When YCoRuGe2 in I-4m2 is calculated with hybrid DFT (HSE06), the DOS within ~0.4 eV of E_F is 0.300 states/eV per atom. We ran DFT-PBEsol on a neutral Sn vacancy defect (Vac_Sn) in Sr2Cu4SnGe3 in P-4m2 (40-atom cell) and found that its DOS within ~0.4 eV of E_F is 0.422 states/eV per atom. We ran DFT (r2SCAN) on a neutral Se self-interstitial (Se_i) in Ni3InSnSe2 in R-3m (28-atom cell) and found that its DOS within ~0.4 eV of E_F is 0.424 states/eV per atom. We ran DFT-PBEsol on Pt on the Cu site (Pt_Cu) in RuNi2Cu in Cm (1 in 9) and found that its DOS within ~0.4 eV of E_F is 1.385 states/eV per atom, its spin polarization near E_F is -14.72 % and its largest single-site spin moment (m_max) is 0.396 μB. We ran DFT (r2SCAN) on a neutral Pd-on-Rh antisite (site 2 of 3) in Y6Rh5Pd in Cmmm (36-atom cell) and found that its DOS within ~0.4 eV of E_F is 0.474 states/eV per atom. We ran DFT-PBEsol on Mg2GdAg in I4/mmm and found that its DOS within ~0.4 eV of E_F is 1.124 states/eV per atom and its largest single-site spin moment (m_max) is 7.172 μB. When β-Ti3Au in Pm-3n is calculated with r2SCAN+SOC, the DOS within ~0.4 eV of E_F is 1.002 states/eV per atom. We ran rev-vdW-DF2 on Ag8Al3 in C2/m and found that its DOS within ~0.4 eV of E_F is 0.272 states/eV per atom. When Sn on the Bi site (Sn_Bi) in Pd3Bi2MnO8 in P-1 (1 in 4) is calculated with DFT-PBEsol, the DOS within ~0.4 eV of E_F is 0.179 states/eV per atom, the spin polarization near E_F is -2.45 %, the total spin moment m_s of the cell is 5.716 μB and the largest single-site spin moment (m_max) is 2.446 μB. When CuAl2O4 spinel is calculated with DFT (r2SCAN), the DOS within ~0.4 eV of E_F is 0.425 states/eV per atom, the spin polarization near E_F is -96.70 % and the largest single-site spin moment (m_max) is 0.668 μB. When TaIr in Pmma is calculated with DFT-PBEsol, the DOS within ~0.4 eV of E_F is 0.765 states/eV per atom. When Sc substituting for Mo in WMoS2Te2 in P21/m (1 in 4) is calculated with vdW-DF3-opt2, the DOS within ~0.4 eV of E_F is 0.395 states/eV per atom. When a neutral Cu-on-Hf antisite (Cu_Hf) in Hf3PtCu2Zn3 in P31m (27-atom cell) is calculated with DFT-PBEsol, the DOS within ~0.4 eV of E_F is 0.644 states/eV per atom. We ran DFT (r2SCAN) on a neutral N interstitial in HfZr5C5 in P-1 (33-atom cell) and found that its DOS within ~0.4 eV of E_F is 0.233 states/eV per atom. When a neutral O interstitial in Pt5Cu7 in C2/m (36-atom cell) is calculated with hybrid DFT (HSE06), the DOS within ~0.4 eV of E_F is 0.365 states/eV per atom. When K substituting for Sr in Ba2SrGe6 in Immm (1 in 4) is calculated with DFT-PBEsol, the DOS within ~0.4 eV of E_F is 0.304 states/eV per atom. When PtNiAgAl3 in P3m1 is calculated with DFT-PBEsol, the DOS within ~0.4 eV of E_F is 0.361 states/eV per atom. When Yb2Co3NiSi4 in C222 is calculated with HSEsol, the DOS within ~0.4 eV of E_F is 0.358 states/eV per atom. When W substituting for Hf in HfTa2NbC4 in R3m (1 in 4) is calculated with DFT-PBEsol, the DOS within ~0.4 eV of E_F is 0.318 states/eV per atom. When MoSi7C8 in P3m1 is calculated with N12-SX, the DOS within ~0.4 eV of E_F is 0.080 states/eV per atom. We ran r2SCAN+SOC on HfNb2B4 in Immm and found that its DOS within ~0.4 eV of E_F is 0.166 states/eV per atom. We ran SOGGA on La6IrP2Se3 in P-1 and found that its DOS within ~0.4 eV of E_F is 0.536 states/eV per atom. We ran WC on P on the S site (P_S) (4-fold site) in Sc3S4 in Cmmm (12.5% P) and found that its DOS within ~0.4 eV of E_F is 0.187 states/eV per atom. When RhBi4 in C2/m is calculated with optPBE-vdW, the DOS within ~0.4 eV of E_F is 0.554 states/eV per atom.